Computed values

An O atom (bonded to 3 W of the surface) of reacted HCOOH (split into CH2O (on W) and O (on W)) on W(110), with half a layer of O in threefold hollows (2×1) (coverage 0.88 per nm²) was studied in r2SCAN+rVV10 (remark: other products may be lower), where its closest O–W contact distance to the surface equals 2.00 angstrom, its O-W bond length to surface (max) equals 2.08 angstrom and its vertical offset Δz from the highest non-H atom of the pre-adsorption surface equals 0.1 angstrom.